{"formula": "La₂Cu₂GeSi", "sg": "P4mm, #99", "xc": "r²SCAN", "density [g/cm³]": 6.510, "mean distance to the nearest neighbour [Å]": 2.700, "lattice constant a [Å]": 4.340, "lattice constant c [Å]": 6.848, "mean distance from the Cu site to its 4 nearest neighbours [Å]": 2.570}